DFT results

| Crystal | Case | Functional | Remark | TS energy w.r.t. neutral passivated site + h⁺ at E_VBM(InP) [eV] |
|---|---|---|---|---|
| an In dangling bond (backed by two P and one O) near the interface of Al2O3 on In-terminated InP(001) | 0.4 Å into the InP from interface 2, the lower cation-terminated (001) face of InP against Al2O3, total charge +1, reaction: In-H → bare In + H in a nearby bond | r²SCAN | one path at one site in one model; the bonds that change differ from those named; not checked against measurements | 0.51 |